trigonal PbSbAsO6 (P312) (-2.4% (0001) biaxial strain) was studied in GGA-PBE, where its theoretical minimum direct band gap equals 2.693 eV.
Within WC, Na2Se (P63/mmc) is found to have a theoretical minimum direct band gap of 1.073 eV.
tetragonal Ca3Ga2O5Cl2 (I4/mmm) was studied in PBE+D3 (remark: doubtful: it includes the strain energy of another functional's geometry), where its E_f equals -2.40 eV/atom.
monoclinic AlB2N2P (Cm) was studied in PET-MAD-S 1.6+D3(BJ) (machine-learned potential), where its V/N equals 13.1 A^3/atom.
A sheet of GeCrTe3 (+2.4% biaxial strain in its plane) was studied in DFT-LDA, where its total magnetic moment per atom equals 0.60 μB/atom.
Within GGA-PBEsol, trigonal ordered In0.5Al0.5As (P-3m1) is found to have a V/N of 20.5 A^3/atom.
hexagonal ordered W0.5Mo0.5N (P63/mmc) (+1.5% (0001) biaxial strain) was studied in GGA-PBE, where its cell parameter a equals 2.897 angstrom, its unit-cell parameter c equals 11.43 angstrom, its D_calc equals 12.31 g cm⁻³, its average nearest-neighbor distance ⟨dNN⟩ equals 2.189 angstrom, its d_min(N–first shell) equals 2.179 angstrom and its d_max from N to its first coordination shell equals 2.220 angstrom.
Within GGA-PBEsol, orthorhombic ordered Mg0.5Zn0.5Se0.5Te0.5 (Pmm2) (+1.5% (001) biaxial strain, out-of-plane dimension fixed) is found to have an electron effective mass m* of 0.13 mₑ.
Within MACE-MPA-0+D3(BJ) (machine-learned potential), rhombohedral LiHV2O6 (R3) (at 1.5 gigapascals) is found to have a V/N of 8.8 A^3/atom.
Within PBE+U, orthorhombic Eu2AlGe3 (Pnma) is found to have a total magnetic moment per atom of 2.35 μB/atom.
zincblende cadmium(II) telluride (F-43m) (uniaxial strain ∥ [110]: -2.4%) was studied in r2SCAN meta-GGA, where its electron effective mass m* equals 0.09 mₑ. Experimentally, unstrained CdTe (cubic, F-43m) has an electron mass of 0.096 m_e.
Within GGA-PBE, LuGaO3 (C2/m) (on the lattice of InGaO3) is found to have a theoretical minimum direct band gap of 3.063 eV.
Within GGA-PBEsol, orthorhombic HfSnO4 (Pmma) (-4.5% (100) biaxial strain) is found to have a V/N of 19.2 A^3/atom.
Within DFT-LDA, Nb2CuAl (Pmmm) (+1% biaxial strain in the (001) plane, other dimensions held) is found to have an electronic DOS in a window of about ±0.2 eV centered on the Fermi energy of 0.687 states/eV per atom.
B1 germanium carbide was studied in PET-MAD-S 1.6 (machine-learned potential), where its VRH shear modulus G equals 139.4 GPa, its isotropic Young's modulus in the Voigt–Reuss–Hill (VRH) scheme equals 318.3 GPa, its elastic stiffness c11 equals 256.5 GPa, its elastic stiffness c12 equals 93.71 GPa and its elastic stiffness c44 equals 200.0 GPa.
orthorhombic ordered Sr0.5Ca0.5CO3 (Pmc21) (+1.5% (001) biaxial strain) was studied in DFT-LDA (remark: doubtful), where its orientationally averaged effective hole mass (harmonic average) equals 3.640 mₑ.
trigonal PtSTe (P3m1) (at 0.5 gigapascals) was studied in DFT-LDA, where its electronic DOS in a window of about ±0.2 eV centered on the Fermi energy equals 0.275 states/eV per atom and its Fermi velocity averaged over the Fermi surface equals 4.676 10⁵ m/s.
Within GGA-PBE, WC-type tantalum(IV) carbide (P-6m2) is found to have an electronic DOS in a window of about ±0.2 eV centered on the Fermi energy of 0.816 states/eV per atom, a Fermi velocity averaged over the Fermi surface of 3.702 10⁵ m/s, a VRH shear modulus G of 137.1 GPa, an isotropic Young's modulus in the Voigt–Reuss–Hill (VRH) scheme of 356.4 GPa, an elastic stiffness c11 of 526.2 GPa and an elastic stiffness c12 of 172.4 GPa. Experimentally, TaC (B1, Fm-3m) has a shear modulus of 220 GPa (300 K). Experimentally, TaC (Fm-3m) has a Young's modulus of 540 GPa.
beta-cobalt monoaluminide (uniaxial strain ∥ [111]: +1.5%) was studied in EAM (force field) (remark: without LO-TO splitting), where its top zone-centre optical mode equals 376 1/cm.
Within GGA-PBE, Sn3Ge5C2 (Imm2) (+3% biaxial strain in the (001) plane) is found to have a V/N of 22.6 A^3/atom.
Within WC, L12 TiPd3 (lattice fixed to that of TiZn3) is found to have a lowest Γ-point phonon frequency excluding acoustic modes (imaginary reported as negative) of 140.1 1/cm.
tetragonal KNaNiF4 (I4mm) (uniaxial strain ∥ [110]: -2%) was studied in PW91, where its maximum atom-resolved spin moment equals 1.688 μB.
HfTiS4 (P-3m1) was studied in PBE+D3(BJ), where its D_calc equals 4.921 g cm⁻³, its average nearest-neighbor distance ⟨dNN⟩ equals 2.479 angstrom, its cell parameter a equals 3.498 angstrom, its unit-cell parameter c equals 11.29 angstrom and its avg. NN distance at the Hf site (6 neighbors) equals 2.518 angstrom.
monoclinic Pd3IrPt2Ge3 (Pm) (+3% (010) biaxial strain, out-of-plane dimension fixed) was studied in GGA-PBE, where its theoretical bandgap energy equals 0.00 eV.